DFT results

Mo₃SSe₅ (space group P3m1, #156) was studied in r2SCAN+rVV10, where its V/N equals 20.1 A^3/atom.

TiIrRhCu (space group F4̄3m, #216) was studied in hybrid DFT (HSE06) (remark: without LO-TO splitting), where its highest Γ-point phonon frequency equals 223 cm⁻¹.